Computed values

InGaAl2O6 (R3) was studied in MACE-MPA-0 (machine-learned potential), where its arithmetic mean of the Voigt and Reuss shear moduli equals 94.83 GPa, its Young's modulus E in the Hill approximation equals 244.8 GPa, its C11 equals 356.9 GPa, its C12 equals 149.6 GPa, its C13 equals 108.5 GPa and its C33 equals 319.1 GPa. A free-standing 2D crystal of Hf3S4Se2 (+1% uniaxial strain in its plane, at right angles to a shortest lattice vector, other dimensions held) was studied in PBE (remark: doubtful), where its me* equals 0.42 m0. A sheet of MoSeTe was studied in PET-OMat-S (machine-learned potential), where its mean 2D Young's modulus equals 64.29 N/m. Ta2Se5 (Cmmm) was studied in PBE, where its E_f equals -0.38 eV per atom.